Computed values

Q: What does HSE06+D3 give for brucite Mg(OH)2 (space group P-3m1)?
A: The net moment is 0.0 μB/atom.

Task: estimate the r2SCAN meta-GGA result for ErRh6Ge4 (space group P-6m2) (remark: 4f moments left out).
Answer: net moment 0.0 μB/atom

Q: What does r2SCAN meta-GGA give for AuIr16Hf15La8 (space group No. 115)?
A: The net moment is 0.0 μB/atom.

Task: estimate the DFT (PBEsol) result for InAg3Ba2 (space group No. 8).
Answer: net moment 0.0 μB/atom

Q: What does r2SCAN meta-GGA give for Nb7CrLi24O28 (space group No. 1) (remark: the magnetic order is undecided)?
A: The net moment is 0.1 μB/atom.

Task: estimate the r2SCAN meta-GGA result for Ce2ZrN3 (space group Immm) (remark: the magnetic order is undecided).
Answer: net moment 0.2 μB/atom

Task: estimate the r2SCAN meta-GGA result for V2Hf2C3 (space group No. 12).
Answer: net moment 0.0 μB/atom

Q: What does r2SCAN meta-GGA give for Ag3RhMg4 (space group No. 123)?
A: The net moment is 0.0 μB/atom.

Task: estimate the r2SCAN meta-GGA result for K3EuP2O8 (space group No. 11) (remark: the magnetic order is undecided).
Answer: net moment 0.4 μB/atom

Q: What does HSE06 hybrid DFT give for In10Ge2O19 (space group No. 36)?
A: The net moment is 0.0 μB/atom.

Task: estimate the r2SCAN meta-GGA result for CoMoTi4 (space group No. 65).
Answer: net moment 0.5 μB/atom

Q: What does r2SCAN meta-GGA give for OsTa5 (space group No. 12)?
A: The net moment is 0.0 μB/atom.

Q: What does r2SCAN meta-GGA give for In3AlO6 (space group Ia-3)?
A: The net moment is 0.0 μB/atom.

Q: What does r2SCAN+rVV10 give for Ag2OsBr6 (space group R-3)?
A: The net moment is 0.0 μB/atom.

Q: What does r2SCAN+U give for clinopyroxene MgCaSi2O6?
A: The net moment is 0.0 μB/atom.

Q: What does r2SCAN+rVV10 give for HgPb3 (space group P4/mmm)?
A: The net moment is 0.0 μB/atom.

Q: What does r2SCAN meta-GGA give for Ir16Si15P (space group No. 8)?
A: The net moment is 0.0 μB/atom.

Task: estimate the r2SCAN meta-GGA result for Zn6Ag6Mg (space group No. 148).
Answer: net moment 0.0 μB/atom

Task: estimate the DFT (PBEsol) result for B2 ZnY (space group No. 221).
Answer: net moment 0.0 μB/atom

Q: What does r2SCAN+rVV10 give for BaAs2O6 (space group C2/c)?
A: The net moment is 0.0 μB/atom.

Task: estimate the r2SCAN meta-GGA result for Bi2Sr (space group No. 11).
Answer: net moment 0.0 μB/atom

Task: estimate the r2SCAN meta-GGA result for Cs2TeO4 (space group No. 62).
Answer: net moment 0.0 μB/atom

Q: What does r2SCAN+U give for CrUO4 (space group Pbcn)?
A: The net moment is 0.7 μB/atom.

Q: What does r2SCAN meta-GGA give for Sr2ZnMoO6 (space group I4/m)?
A: The net moment is 0.0 μB/atom.

Q: What does r2SCAN meta-GGA give for γ-Ge3N4 (space group Fd-3m)?
A: The net moment is 0.0 μB/atom.

Task: estimate the r2SCAN+rVV10 result for PdI2O6 (space group No. 61).
Answer: net moment 0.0 μB/atom

Q: What does HSEsol give for Al8In3Sb12As (space group No. 1)?
A: The net moment is 0.0 μB/atom.

Task: estimate the r2SCAN meta-GGA result for MgSr2H6 (space group No. 164).
Answer: net moment 0.0 μB/atom

Task: estimate the r2SCAN meta-GGA result for VOCl (space group No. 59).
Answer: net moment 0.0 μB/atom

Task: estimate the r2SCAN meta-GGA result for AlGaNiO4 (space group No. 74).
Answer: net moment 0.0 μB/atom

Task: estimate the r2SCAN+rVV10 result for ZnCu2SiTe2S2 (space group No. 5).
Answer: net moment 0.0 μB/atom

Q: What does r2SCAN+rVV10 give for defect chalcopyrite In2ZnTe4?
A: The net moment is 0.0 μB/atom.